DFT results

formula, symmetry, system, functional, remark, result
the reaction Ti(CH3)Cl2* → TiCl2* + CH3* on Si-terminated C49-TiSi2(021) (axes a < c < b), -, -, harmonic transition-state theory on rev-vdW-DF2, this method missed its lab check on barriers, "log10 of the reverse rate constant in s⁻¹ at 300 °C, per site at unit coverages 4.3"
dissociative electron attachment to gas-phase CrBr producing Cr⁻ and Br, -, -, ωB97M-V//ωB97X-D3(BJ), "not checked against measurements; includes a large, rough spin-orbit shift", thermochemical threshold at 0 K 2.71 eV
gas-phase negative ion formation via e⁻ + InCl3(AsH3) → InCl2(AsH3) + Cl⁻, -, -, r2SCAN-D4//ωB97X-D3(BJ), not checked against measurements, thermochemical threshold at 0 K 0.24 eV
single Rh adatom at a B-type step on Rh(111) with Si in every other edge site, -, -, PBEsol, the same calculation in r2SCAN+rVV10 missed its lab check on barriers; the added element's arrangement is assumed, "hopping activation energy on the upper side of the step, on the terrace 0.188 eV; migration barrier along the step bottom, by hopping 1.041 eV; interlayer hopping barrier E_a, upper step edge → lower terrace 0.383 eV; ES barrier for descent by hopping, E_saddle(step) − E_saddle(terrace) -0.390 eV; push-out barrier for step descent, from the upper edge 0.231 eV; excess energy of the exchange-descent transition state over the terrace-diffusion transition state -0.543 eV"
amorphous InGaZnO4 of low density (4.75 g/cm³), -, "O atom (bonded to 3 In and 1 Zn; to 2 In and 1 Zn without the defect; 3.22 Å from the defect) at interstitial H (charge -1; as H on metal; nearest metals Zn at 1.7 Å, In at 1.8 Å, Zn at 2.9 Å, In at 3.2 Å and Ga at 3.3 Å)", r²SCAN, "not checked against measurements; a learned potential made the glass; usually not the lowest form at this charge; without the cell's charged background, about 0.2 eV higher per unit of positive charge; with the core hole its sign may differ", initial-state O 1s core-level shift (CLS) from the mean O binding energy in the defect-free film -0.28 eV; initial-state O 1s core-level binding energy shift relative to the same atom in the defect-free structure 0.31 eV
AbA BcB CaC AbA homostructure of 4 MoSe2 monolayers, -, "stacking listed bottom to top, anions in uppercase, symmetric dual-gate doping, electronic temperature 300 K, fixed atomic positions", r2SCAN+rVV10, not checked against measurements, p_1/p_tot (layers numbered from the bottom) at hole doping p_tot = 3×10¹³ cm⁻² 0.14; p_2/p_tot (layers numbered from the bottom) at hole doping p_tot = 3×10¹³ cm⁻² 0.27; p_3/p_tot (layers numbered from the bottom) at hole doping p_tot = 3×10¹³ cm⁻² 0.35; p_4/p_tot (layers numbered from the bottom) at hole doping p_tot = 3×10¹³ cm⁻² 0.24; p_1/p_tot (layers numbered from the bottom) at hole doping p_tot = 1×10¹³ cm⁻² 0.06; p_2/p_tot (layers numbered from the bottom) at hole doping p_tot = 1×10¹³ cm⁻² 0.28
the reaction C2H5* + O* → CH3CH* + OH* on Mo(110), -, -, rev-vdW-DF2, not checked against measurements, "reaction energy relative to isolated adsorbed species, without coadsorbate interactions 0.77 eV"
aqueous cleavage of the Si-Si bond of Si(OSiH3)(SiH3)(OH)-SiH3 (a cluster model of silicon with oxygen) by HF, -, "with 3 extra explicit water molecules and 1 M etchant, via an associative route", r2SCAN-D4/SMD//B3LYP-D4, this method missed its lab check, "free energy of activation ΔG_act (25 °C, max. rise from reactants or any prior minimum) 71.9 kJ/mol; log10 of the per-bond transition state theory rate in s⁻¹ at 25 °C in 1 M etchant 0.2"
an isolated pair of neutral Ga and Pt atoms, -, "lowest electronic state found, spin-unrestricted", scalar-relativistic r2SCAN, -, twice the total spin projection (2S_z) at 1.4 Å 1; twice the total spin projection (2S_z) at 1.5 Å 1; twice the total spin projection (2S_z) at 1.6 Å 1; twice the total spin projection (2S_z) at 1.8 Å 1; twice the total spin projection (2S_z) at 2 Å 1
"Mo native oxide, modeled as a-MoO3 with 4.1 OH/nm²", -, "reaction O-[C3H9Si]* + MoO2Cl2 → O-MoOCl2(O[C3H9Si])* at a full inhibitor layer of (dimethylamino)trimethylsilane (bound by SiMe3(NMe2) + H* → SiC3H9* + C2H7N; 2.7 per nm²), 10 Pa gas pressure, 1.46 nm² cell", transition-state theory on optB88-vdW//r2SCAN+rVV10, "not checked against measurements; from a constrained structure, not a true saddle; one patch of a glass that a learned potential made; the product can fall back, so it assumes a further step that takes 1 s; with estimated vibrations", "log10(r_net / s⁻¹) per site at 250 °C, competing reactions neglected -10.7; log10(r_net / s⁻¹) per site at 400 °C, competing reactions neglected -11.5; log10(r_net / s⁻¹) per site at 550 °C, competing reactions neglected -12.0"
amorphous phase of In-Ga-Zn-O with 2:3:1 cation stoichiometry, -, "Ga atom (bonded to 4 O; 3.01 Å from the defect) at an O vacancy holding two H (charge +2; as one H on metal and a hydroxyl; the missing O was bonded to 2 In, 1 Ga and 1 Zn; nearest metals Ga at 1.8 Å, In at 2.2 Å, Zn at 2.5 Å, In at 2.5 Å and In at 3.6 Å)", HSE06 on r2SCAN geometries, "such values missed their lab check; a learned potential made the glass; the sign means little, as η is near 1", ⁷¹Ga quadrupole coupling C_Q (eQV_zz/h) 11.1 MHz
MgO, Fm-3m, "P on O's site, charge -1, no free-carrier scattering, 1e20 defects/cm³", PBEsol (partly with r2SCAN force constants) + T-matrix and Boltzmann transport, the same calculation in r2SCAN missed its lab check on dopants that give free carriers; the defect's scattering is probably a little low, phonon thermal conductivity at 300 K with mean free paths limited to 20 nm by boundary scattering 14.9 W/m-K; phonon thermal conductivity at 300 K with mean free paths limited to 100 nm by boundary scattering 22.5 W/m-K; phonon thermal conductivity at 300 K with mean free paths limited to 1000 nm by boundary scattering 30.2 W/m-K
the gas-phase ion-pair formation e⁻ + MoOFCl → MoFCl⁺ + O⁻ + e⁻, -, -, PBE0-D3(BJ)//ωB97X-D3(BJ), not checked against measurements, thermochemical threshold at 0 K 13.89 eV
molybdenite (MoS2), P6_3/mmc, N_i center, r2SCAN+rVV10, -, nitrogen Bader net charge at a total defect charge of 0 -1.39 e; nitrogen Bader net charge at a total defect charge of -1 -1.37 e
180° domain boundary on (10-10) in wurtzite Zn0.833Mg0.167O, -, "inversion domain boundary of zigzag IDB* type, one randomly generated alloy arrangement with 216 sites", r2SCAN+rVV10, not checked against measurements, "domain wall energy 178 mJ/m²; mean DW migration barrier, planar wall, per step 232 mJ/m²"
wurtzite GaN, P6_3mc, "N_Ga center, spin-polarized, total moment 0 μB at charge state +2 and 1 μB at charge state +1, not the lowest-energy structure but a metastable one at charge state +1", HSE06 + one-dimensional multiphonon theory, "other routes probably dominate; such values missed their lab check badly, and real capture can be far faster", "electron trapping cross-section at 300 K, direct multiphonon mechanism, trap charge +2 before capture 1.8e-19 cm²; electron trapping cross-section at 150 K, direct multiphonon mechanism, trap charge +2 before capture 3.8e-20 cm²; electron trapping cross-section at 450 K, direct multiphonon mechanism, trap charge +2 before capture 9.9e-19 cm²; direct multiphonon electron capture coefficient at 300 K for the defect in charge state +2 4.8e-12 cm³/s; apparent activation energy for thermally activated electron capture, from σ_n(T) near 300 K, capture at charge +2 0.09 eV"
zinc-blende GaAs, F-43m, "interstitial Si, charge +2, no free-carrier scattering, 1e20 defects/cm³", HSE06 (partly with r2SCAN force constants) + T-matrix and Boltzmann transport, "the same calculation in r2SCAN missed its lab check on dopants that give free carriers; the defect's scattering is probably a little low; from a small supercell, whose images affect the defect strongly", phonon heat conductivity at a temperature of 200 K 43.1 W/m-K; phonon heat conductivity at a temperature of 400 K 22.9 W/m-K; phonon heat conductivity at a temperature of 600 K 15.8 W/m-K
amorphous phase of In-Ga-Zn-O with 5:1:3 cation stoichiometry, -, "In atom (bonded to 5 O; 3.14 Å from the defect) at an O vacancy holding two H (charge +2; as one H on metal and a hydroxyl; the missing O was bonded to 3 In and 1 Zn; nearest metals In at 2.1 Å, In at 2.1 Å, In at 2.6 Å, Zn at 2.7 Å and In at 3.6 Å)", r²SCAN, "not checked against measurements; a learned potential made the glass; includes a lasting rearrangement of the glass; without the cell's charged background, about 0.2 eV higher per unit of positive charge; with the core hole its sign may differ", initial-state In 1s core-level shift (CLS) from the mean In binding energy in the defect-free film -0.25 eV; initial-state In 1s core-level binding energy shift relative to the same atom in the defect-free structure -0.13 eV
"WO3(001) (monoclinic, clean surface)", -, "ordered monolayer of the phosphonic acid C11H25O4P (R-PO(OH)2 → RPO3H* + H*, R = 11-hydroxyundecyl, H* on a surface anion), areal density 1.84 nm⁻², 1-molecule supercell", rev-vdW-DF2, "this kind of calculation missed its lab check; such changes were mostly too negative; protons moved, so the layer isn't quite the equation's product", coating-induced work function change Δφ from the vacuum level shift under flat-band conditions -0.70 eV
"P21/c Hf0.5Zr0.5O2 with 6.25% of the cations replaced by La, charge-balanced by O vacancies at 1.56% site concentration", -, "polar-phase (111) in-plane lattice, ε_∥ = 0%, this phase in its lowest-energy epitaxial orientation, single quasirandom Hf15Zr15La2O63 supercell", HSE06 on r2SCAN+rVV10 geometries, not checked against measurements; the monoclinic phase is strongly distorted, energy relative to the polar orthorhombic Pca2_1 film 76.2 meV per formula unit
HfZrO4, Pc, "Ga_Hf-Si_Hf complex, defect with net charge -1 in the polar orthorhombic polymorph, (001) planes occupied alternately by hafnium and zirconium", r²SCAN, such values missed their lab check, "initial-state ΔE_B(O 1s), defective minus perfect crystal, for a single atom 2.8 Å from the defect centre (lower signed value of 2 site types there) -0.18 eV; initial-state O 1s core-level binding energy shift relative to the pristine crystal for an atom 2.8 Å from the defect center (higher value of 2 inequivalent site types at that distance) 0.16 eV; ΔE_B(O 1s) w.r.t. perfect bulk (initial-state approx., 1 atom, 3.3 Å from defect center) -0.22 eV; ΔE_B(O 1s) w.r.t. perfect bulk (initial-state approx., 1 atom, 3.5 Å from defect center) -0.54 eV; ΔE_B(O 1s) w.r.t. perfect bulk (initial-state approx., 1 atom, 3.6 Å from defect center) -0.13 eV; ΔE_B(O 1s) w.r.t. perfect bulk (initial-state approx., 1 atom, 4.3 Å from defect center) -0.73 eV"
amorphous gallium zinc oxide with an atomic Ga:Zn ratio of 2:1, -, "O atom (bonded to 2 Ga and 1 Zn; 2.86 Å from the defect) at an O vacancy holding two H (charge 0; as two H on metals; the missing O was bonded to 3 Ga; nearest metals Ga at 1.6 Å, Ga at 2.2 Å, Ga at 3.1 Å, Zn at 3.2 Å and Ga at 3.3 Å)", r²SCAN, such values missed their lab check; a learned potential made the glass, oxygen-17 quadrupolar coupling C_Q 5.79 MHz; electric-field-gradient (EFG) asymmetry η 0.36
gas-phase reaction Si(CH3)3(OH) → Si(CH2)(CH3)2 + H2O, -, -, r2SCAN-D4//PBE0-D3(BJ), not checked against measurements, Δ_rH(298 K) 316.6 kJ/mol
amorphous phase of In-Ga-Zn-O with 2:1:3 cation stoichiometry, -, "In atom (neighbours O at 2.03, 2.17, 2.20 and 2.27 Å; nearest metal Zn at 2.78 Å; 1.98 Å from the defect) with the most spin in its sphere at an O vacancy (charge +1; the missing O was bonded to 1 In and 2 Zn; nearest metals Zn at 1.6 Å, In at 2.0 Å, Zn at 2.5 Å, Zn at 3.3 Å and Zn at 3.4 Å)", LAK on r2SCAN geometries, a learned potential made the glass; the structure isn't a minimum in HSE06; it may ionize in a larger cell; this form is never the stable one in HSE06, s contribution to the local spin moment in the PAW sphere 0.077 electrons; p-projected spin density integrated over the atomic PAW sphere 0.059 electrons; local d spin magnetization in the PAW sphere 0.014 electrons